Simulation summary

| compound | symmetry | case | method | remark | result |
|---|---|---|---|---|---|
| CrReS4 | P2/m | - | LDA (VWN) | - | average DOS within approximately ±0.2 eV of the Fermi level 0.374 states/eV per atom |
| Ag2NiSn | Pmn2_1, No. 31 | -2.4% biaxial strain in the (010) plane, other dimensions held | PBE | - | average DOS within approximately ±0.2 eV of the Fermi level 0.448 states/eV per atom |
| Ni2CuSn | Amm2, No. 38 | +1.12% shear strain between [010] and [001] | LDA | - | average DOS within approximately ±0.2 eV of the Fermi level 0.624 states/eV per atom |
| Ag3CuNi2Sn2 | P-4m2 | -1.6% biaxial strain in the (001) plane | PBEsol | - | average DOS within approximately ±0.2 eV of the Fermi level 0.451 states/eV per atom; ΔE vs. the undeformed cell 2.204 meV per atom; direction-averaged in-plane stress σip (positive for tension) -1.277 GPa |
| HfPtSe2Te2 | Pm, No. 6 | - | LDA | - | average DOS within approximately ±0.2 eV of the Fermi level 0.251 states/eV per atom |
| Ruddlesden-Popper Sr2MoO4 | - | - | PBE | - | average DOS within approximately ±0.2 eV of the Fermi level 0.375 states/eV per atom |
| HfZrCN | P3m1, No. 156 | on the lattice of HfMoCN | PBE | - | average DOS within approximately ±0.2 eV of the Fermi level 0.444 states/eV per atom; avg. Fermi velocity vF 4.060 10⁵ m/s; orientationally averaged unscreened plasma frequency 4.439 eV; in-plane Drude plasma frequency 3.786 eV; Drude plasma energy ħω_p along the c axis 5.518 eV; mean ρ0 × λ over crystal directions 11.61 10⁻¹⁶ Ω m² |
| CaHgBi | F-43m, No. 216 | - | r²SCAN | - | average DOS within approximately ±0.2 eV of the Fermi level 0.650 states/eV per atom; avg. Fermi velocity vF 4.804 10⁵ m/s |
| L11 CuPt | R-3m | - | PBEsol | - | average DOS within approximately ±0.2 eV of the Fermi level 0.443 states/eV per atom; avg. Fermi velocity vF 7.156 10⁵ m/s |
| LaFe3Si2 | P6/mmm, No. 191 | - | PBEsol | doubtful | average DOS within approximately ±0.2 eV of the Fermi level 1.075 states/eV per atom |
| CuSiO3 | Pmn2_1, No. 31 | at 1 GPa | r²SCAN+D4 | - | average DOS within approximately ±0.2 eV of the Fermi level 0.294 states/eV per atom |
| PtCu3As2 | P-4m2, No. 115 | - | LDA | - | average DOS within approximately ±0.2 eV of the Fermi level 0.374 states/eV per atom |
| Pt3Se4S2 | R3, No. 146 | +2% biaxial strain in the (0001) plane, other dimensions held | PBE+D3(BJ) | doubtful | average DOS within approximately ±0.2 eV of the Fermi level 0.174 states/eV per atom |
| MoReSTe3 | P3m1, No. 156 | - | r²SCAN+rVV10 | - | average DOS within approximately ±0.2 eV of the Fermi level 0.457 states/eV per atom |
| Cd2SSe | R-3m, No. 166 | - | PBEsol | doubtful | average DOS within approximately ±0.2 eV of the Fermi level 0.131 states/eV per atom |
| Ru3Ni | Pmmm, No. 47 | at 5 GPa | rev-vdW-DF2 | - | average DOS within approximately ±0.2 eV of the Fermi level 1.221 states/eV per atom; avg. Fermi velocity vF 3.756 10⁵ m/s |
| CuPt2O3 | I4/mmm | - | PBEsol | - | average DOS within approximately ±0.2 eV of the Fermi level 0.582 states/eV per atom |
| MoAlB MAB phase | Cmcm | at 15 GPa | PBEsol | - | average DOS within approximately ±0.2 eV of the Fermi level 0.223 states/eV per atom |
| InScMn2O6 | P-3m1, No. 164 | spins alternating (0001) planes | r²SCAN | - | average DOS within approximately ±0.2 eV of the Fermi level 0.097 states/eV per atom; largest single-site spin moment (m_max) 3.720 μB |
| Re3Fe3Pd2 | Amm2 | - | PBE | - | average DOS within approximately ±0.2 eV of the Fermi level 0.904 states/eV per atom; spin polarization ratio near the Fermi energy 16.51 %; largest single-site spin moment (m_max) 2.004 μB |
| Pt3In | Pm-3m, No. 221 | on the lattice of Pt3Ag | BLYP | doubtful | average DOS within approximately ±0.2 eV of the Fermi level 0.831 states/eV per atom |
| TiTaN2 | R-3m, No. 166 | - | PBEsol | - | average DOS within approximately ±0.2 eV of the Fermi level 0.412 states/eV per atom; avg. Fermi velocity vF 8.391 10⁵ m/s |
| Y2MnAlO6 | R-3 | - | PBEsol | - | average DOS within approximately ±0.2 eV of the Fermi level 0.390 states/eV per atom; spin polarization ratio near the Fermi energy 100 %; largest single-site spin moment (m_max) 3.816 μB |
| Sc2AlAs3 | P-6m2, No. 187 | - | PW91 | - | average DOS within approximately ±0.2 eV of the Fermi level 0.195 states/eV per atom |
| WNbSe2Te2 | P3m1 | - | MS2 | - | average DOS within approximately ±0.2 eV of the Fermi level 0.540 states/eV per atom |
| CoAg | P4mm | - | PBE | - | average DOS within approximately ±0.2 eV of the Fermi level 0.934 states/eV per atom; spin polarization ratio near the Fermi energy -65.86 %; largest single-site spin moment (m_max) 1.720 μB |
| YCI | - | two-dimensional (2D) nanosheet, +3% uniaxial strain along a shortest lattice vector | PBEsol | - | average DOS within approximately ±0.2 eV of the Fermi level 0.282 states/eV per atom |
| SnMoSeTe3 | P3m1, No. 156 | - | LDA | - | average DOS within approximately ±0.2 eV of the Fermi level 0.342 states/eV per atom |
| HfIn | Pm-3m, No. 221 | - | PBE | - | average DOS within approximately ±0.2 eV of the Fermi level 1.232 states/eV per atom; avg. Fermi velocity vF 3.829 10⁵ m/s |
| HfTiC2 | P4/mmm | - | WC | - | average DOS within approximately ±0.2 eV of the Fermi level 0.153 states/eV per atom; avg. Fermi velocity vF 5.255 10⁵ m/s |
| TaWS4 | P-6m2, No. 187 | +1% biaxial strain in the (0001) plane, other dimensions held | PBE+D3(BJ) | - | average DOS within approximately ±0.2 eV of the Fermi level 0.393 states/eV per atom |
| NiBNP | P-6m2, No. 187 | +2.4% biaxial strain in the (0001) plane, other dimensions held | rev-vdW-DF2 | - | average DOS within approximately ±0.2 eV of the Fermi level 0.569 states/eV per atom; ΔE vs. the undeformed cell 26.40 meV per atom; direction-averaged in-plane stress σip (positive for tension) 12.22 GPa |